{"compound": "orthorhombic ordered Sn0.6Ge0.4", "space_group": "#74", "method": "r²SCAN", "bulk modulus K [GPa]": 51}
{"compound": "trigonal Mn2Rh3Sb", "space_group": "#164", "method": "r²SCAN", "bulk modulus K [GPa]": 186}
{"compound": "monoclinic ordered Cs0.5Rb1.5PdSe2", "space_group": "#8", "method": "GGA-PBEsol", "bulk modulus K [GPa]": 29}
{"compound": "rhombohedral ZrSe2", "space_group": "#166", "method": "r2SCAN+D3(BJ)", "bulk modulus K [GPa]": 33}